BaAg2Al (P63/mmc), (10-10) surface plane, 11.9 Å film
functional: HSE06
remark: doubtful: it includes the strain energy of another functional's geometry
surface energy γ: 0.81 J/m^2

Au5CuBi4 (I4), (110) surface plane, 6.1 Å film
functional: PBEsol
surface energy γ: 0.53 J/m^2